PBEsol predicts that AuInO2 (P6_3/mmc) (-2.4% axial strain in the [11-20] direction) has a strain energy of 3.507 meV per atom and a stress along the uniaxial loading direction (positive for tension) of -3.009 GPa.

PET-OMAD-S (machine-learned potential) gives Ga2AlP3 (P3m1) (-2% axial strain in the [0001] direction) a strain energy of 3.650 meV per atom and a stress along the uniaxial loading direction (positive for tension) of -2.859 GPa.

MACE-MPA-0+D3(BJ) (machine-learned potential) predicts that CdSb-type ZnSb (-2% axial strain in the [100] direction) has a strain energy of 1.678 meV per atom and a stress along the uniaxial loading direction (positive for tension) of -1.103 GPa.

PBE+D3(BJ) predicts that ZrTe5 (Cmcm) (+1% uniaxial strain along [100]) has a strain energy of 0.760 meV per atom and a stress along the uniaxial loading direction (positive for tension) of 0.760 GPa.

rigid-ion Morse (force field) gives Sn3SiO8 (P2) (+2% axial strain in the [100] direction) a strain energy of 3.242 meV per atom and a stress along the uniaxial loading direction (positive for tension) of 4.801 GPa.

PET-OMAD-S (machine-learned potential) predicts that Ga4TeSeS2 (Fmm2) (-1.5% uniaxial strain along [001], other dimensions held) has a strain energy of 0.435 meV per atom and a stress along the uniaxial loading direction (positive for tension) of -0.469 GPa.

MACE-MPA-0 (machine-learned potential) predicts that Hf4Ni7Ge6 (Im-3m) (+0.8% uniaxial strain along [001]) has a strain energy of 0.607 meV per atom and a stress along the uniaxial loading direction (positive for tension) of 1.668 GPa.

GFN1-xTB (tight binding) gives Pb3SnSe4 (P4/mmm) (+0.8% axial strain in the [110] direction) a strain energy of 1.423 meV per atom and a stress along the uniaxial loading direction (positive for tension) of 2.247 GPa.

PET-OMat-S (machine-learned potential) predicts that Ni3O4 spinel (+3% biaxial strain parallel to (001)) has a strain energy of 3.192 meV per atom and a ⟨σ∥⟩ (tension positive) of 2.134 GPa.

PET-MAD-S 1.6 (machine-learned potential) gives InGaAl6N8 (Pm) ([010] axis strained by +2.4%, remaining dimensions unchanged) a strain energy of 6.804 meV per atom and a stress along the uniaxial loading direction (positive for tension) of 8.074 GPa.

MACE-MPA-0 (machine-learned potential) predicts that Na2BiSbO6 (R3) (-1% biaxial strain parallel to (0001)) has a strain energy of 2.065 meV per atom and a ⟨σ∥⟩ (tension positive) of -2.381 GPa.

MACE-MPA-0 (machine-learned potential) predicts that ZrTa2TiSi4 (Pmm2) (-0.75% axial strain in the [010] direction) has a strain energy of 0.351 meV per atom and a stress along the uniaxial loading direction (positive for tension) of -0.892 GPa.

MACE-MPA-0 (machine-learned potential) predicts that GaAl5N3P3 (Cm) (-1% biaxial strain parallel to (001)) has a strain energy of 1.417 meV per atom and a ⟨σ∥⟩ (tension positive) of -1.510 GPa.

PBEsol predicts that SnGeSi2O8 (Imm2) (+2.4% biaxial strain parallel to (100)) (remark: doubtful) has a strain energy of 19.47 meV per atom.

MACE-MPA-0 (machine-learned potential) predicts that Co2Ni2GeSi3 (Pm) ([001] axis strained by +2%, remaining dimensions unchanged) has a strain energy of 3.657 meV per atom and a stress along the uniaxial loading direction (positive for tension) of 4.590 GPa.

PET-OMat-S (machine-learned potential) predicts that a sheet of SnPt3S2Se6 (+0.8% uniaxial strain along a shortest lattice vector) has a strain energy of 0.554 meV per atom and a uniaxial stress as force per unit width (positive for tension) of 0.532 N/m.